{"formula": "Si: the Si(001) surface with 1 Ge, 4 O and 1 H added, and 1 Si removed, structure 996475", "xc": "PBEsol", "total energy change from the initial state [eV]": -1.20}